Calculated properties

Formula & System & Functional & Remark & Cobalt 2p3/2 core-electron binding energy shift (ΔCEBE) from the same level in the substrate [eV] & Co 2p3/2 CLS in the initial-state approximation, relative to the substrate peak [eV] & Co 2p3/2 core-level shift from the substrate line (final-state part only) [eV] \\
\hline
bare Co(0001) slab & surface Co atom (bonded to H and 9 Co, and to N of the adsorbate; 0.2 Å above the adsorbate-free surface's top heavy atom) beside the adsorbed product of the step NMe2* → MeN=CH2* + H* (earlier: NMe2 is adsorbed alone), coverage 1.19 per nm² & r²SCAN ΔSCF on r²SCAN+rVV10 geometries & its lab check passed, but had no case like this; the product may have lower forms; about the mean of a spin-split line & 0.02 & -0.10 & 0.12 \\